[ωB97X-D3(BJ)] gas-phase protolysis Nb((CH3)3CN)(N(CH3)2)3 + CH3OH → Nb((CH3)3CN)(N(CH3)2)2(CH3O) + HN(CH3)2: r(Nb–N) of the reacting bond in the first reactant = 2.00 Å, Mayer bond index for the Nb-N bond that reacts in the first reactant = 0.85, Hirshfeld partial charge on the Nb atom of the first reactant = 0.78 e, separation between the H and O atoms of the second reactant's reacting bond = 0.96 Å, MBO(H–O) for the reacting bond in the second reactant = 0.98